LDA on r2SCAN+rVV10 geometries predicts that an unsupported 3-cation-layer (001) slab cleaved from ferroelectric o-HfO2 (Pca21) (polar axis c, with 2 H2O taken up on each face and 1 × (H⁺ taken off on the positive face and H⁺ added on the negative face) per 26 Å² cell) (remark: not checked against measurements) has a surface energy (mean of both faces, relative to the crystal and free H2O at 0 K) of -0.62 J/m², an energy relative to the bulk monoclinic (P21/c) phase and free H2O at 0 K of -289.8 meV per cation, an energy of the crystal that it was cut from relative to the bulk monoclinic (P21/c) phase of 48.6 meV per cation and an energy change from the bare film (per cell, taking up H2O, negative if favorable) of -10.373 eV.
LDA on r2SCAN+rVV10 geometries gives a free-standing ZrO2 slab (parent phase: cubic Fm-3m, orientation: (111), cation layers: 5) (at -3% biaxial strain, bare, held to its symmetry) (remark: not checked against measurements; keeps its phase only while its symmetry is held) a surface energy (mean of both faces, relative to the equally strained crystal) of 1.01 J/m², an energy relative to the bulk monoclinic (P21/c) phase without strain of 381.6 meV per cation and a magnitude of the difference between its faces' vacuum levels of 0.00 eV.
PBEsol on r2SCAN+rVV10 geometries predicts that an antipolar o-Hf0.5Zr0.5O2 (011) film (Pbca, freestanding, 8 cation layers thick) (indexed on a 10.0 × 5.2 × 5.1 Å cell, Hf and Zr in alternate planes, bare) (remark: not checked against measurements) has a surface energy (mean of both faces) of 1.71 J/m², an energy relative to the bulk monoclinic (P21/c) phase of 527.4 meV per cation, an energy of the crystal that it was cut from relative to the bulk monoclinic (P21/c) phase of 40.9 meV per cation and a magnitude of the difference between its faces' vacuum levels of 0.04 eV.